First-principles data

* Zn₂CrTa₂O₈ (zinc chromium tantalum oxide) (P1̄): r2SCAN+U O 2p electron count per atom (filled states) 5.0, VBM-referenced center of mass of the occupied O 2p partial DOS -5.34 eV
* YbIrSn (P-62m): r2SCAN Yb 5d electron count per atom (filled states) 2.0, ytterbium 5d band centre (filled states only, Fermi level at zero) -3.44 eV, Yb 4f electron count per atom (filled states) 13.6, ytterbium 4f band centre (filled states only, Fermi level at zero) -0.34 eV, Ir 5d electron count per atom (filled states) 8.2, iridium 5d band centre (filled states only, Fermi level at zero) -2.43 eV
* BiPtS (bismuth platinum sulfide) (P2₁3): r2SCAN Bi 6s electron count per atom (filled states) 1.9, bismuth 6s band centre (filled states only, Fermi level at zero) -11.28 eV, Bi 6p electron count per atom (filled states) 2.8, bismuth 6p band centre (filled states only, Fermi level at zero) -4.07 eV, Pt 5d electron count per atom (filled states) 8.9, platinum 5d band centre (filled states only, Fermi level at zero) -3.65 eV
* BaAuGe (barium gold germanide) (P6̄m2): r2SCAN Ge 4p electron count per atom (filled states) 3.6, germanium 4p band centre (filled states only, Fermi level at zero) -1.88 eV
* C7H11KO9S (P-1): r2SCAN+rVV10 K 3p electron count per atom (filled states) 6.0, VBM-referenced center of mass of the occupied K 3p partial DOS -11.33 eV, H 1s electron count per atom (filled states) 0.5, VBM-referenced center of mass of the occupied H 1s partial DOS -6.82 eV, C 2p electron count per atom (filled states) 2.7, VBM-referenced center of mass of the occupied C 2p partial DOS -5.02 eV
* C6H10N8S2 (C2/c): r2SCAN+rVV10 S 3p electron count per atom (filled states) 3.9, VBM-referenced center of mass of the occupied S 3p partial DOS -2.87 eV
* LaMgPd2In4 (Amm2): r2SCAN La 5d electron count per atom (filled states) 2.2, lanthanum 5d band centre (filled states only, Fermi level at zero) -2.64 eV, La 4f electron count per atom (filled states) 0.2, lanthanum 4f band centre (filled states only, Fermi level at zero) -1.93 eV, Pd 4d electron count per atom (filled states) 9.3, palladium 4d band centre (filled states only, Fermi level at zero) -3.50 eV
* C12H10AgN5O3 (P-1): r2SCAN+rVV10 Ag 4d electron count per atom (filled states) 9.8, VBM-referenced center of mass of the occupied Ag 4d partial DOS -1.69 eV, C 2p electron count per atom (filled states) 2.8, VBM-referenced center of mass of the occupied C 2p partial DOS -5.44 eV, O 2p electron count per atom (filled states) 4.5, VBM-referenced center of mass of the occupied O 2p partial DOS -3.30 eV
* CdPtPuO₆ (cadmium platinum plutonium oxide) (P3̄1c): r2SCAN Pu 5f electron count per atom (filled states) 4.8, VBM-referenced center of mass of the occupied Pu 5f partial DOS -1.92 eV, O 2p electron count per atom (filled states) 4.7, VBM-referenced center of mass of the occupied O 2p partial DOS -3.42 eV
* LiTh₂Ir₄Si₃ (lithium thorium iridium silicide) (P4̄m2): r2SCAN Th 6d electron count per atom (filled states) 2.7, thorium 6d band centre (filled states only, Fermi level at zero) -3.19 eV, Th 5f electron count per atom (filled states) 0.6, thorium 5f band centre (filled states only, Fermi level at zero) -2.24 eV, Ir 5d electron count per atom (filled states) 8.1, iridium 5d band centre (filled states only, Fermi level at zero) -3.32 eV
* Na4Sc3SbSe8 (R-3m): r2SCAN Sc 3d electron count per atom (filled states) 1.6, Sb 5s electron count per atom (filled states) 1.9, VBM-referenced center of mass of the occupied Sb 5s partial DOS -7.96 eV, Sb 5p electron count per atom (filled states) 2.3, Se 4p electron count per atom (filled states) 4.9, VBM-referenced center of mass of the occupied Se 4p partial DOS -2.38 eV
* C₆H₁₄CuO₈ (P2₁/c): r2SCAN+rVV10 Cu 3d electron count per atom (filled states) 9.2, VBM-referenced center of mass of the occupied Cu 3d partial DOS -1.99 eV, H 1s electron count per atom (filled states) 0.6, VBM-referenced center of mass of the occupied H 1s partial DOS -6.06 eV, C 2p electron count per atom (filled states) 2.5, VBM-referenced center of mass of the occupied C 2p partial DOS -6.05 eV
* intermetallic Er₃Pt₂Ga₉ (Immm): r2SCAN Ga 4p electron count per atom (filled states) 2.2, gallium 4p band centre (filled states only, Fermi level at zero) -3.81 eV
* intermetallic Co₂HfIn (Fm3̄m): r2SCAN Co 3d electron count per atom (filled states) 7.8, cobalt 3d band centre (filled states only, Fermi level at zero) -2.23 eV, Hf 5d electron count per atom (filled states) 3.3, hafnium 5d band centre (filled states only, Fermi level at zero) -2.63 eV, In 5s electron count per atom (filled states) 1.1, indium 5s band centre (filled states only, Fermi level at zero) -7.00 eV
* Pt(NH₃)₂(OH)Cl·H₂O (P2₁/c): r2SCAN+rVV10 N 2p electron count per atom (filled states) 4.2, VBM-referenced center of mass of the occupied N 2p partial DOS -6.85 eV, H 1s electron count per atom (filled states) 0.4, VBM-referenced center of mass of the occupied H 1s partial DOS -7.67 eV, Pt 5d electron count per atom (filled states) 8.5, VBM-referenced center of mass of the occupied Pt 5d partial DOS -1.61 eV
* In1 O6 Sb1 Ti1 (P3̄1c): r2SCAN Sb 5s electron count per atom (filled states) 0.7, VBM-referenced center of mass of the occupied Sb 5s partial DOS -7.57 eV, Sb 5p electron count per atom (filled states) 1.0, VBM-referenced center of mass of the occupied Sb 5p partial DOS -4.33 eV, O 2p electron count per atom (filled states) 5.0, VBM-referenced center of mass of the occupied O 2p partial DOS -2.16 eV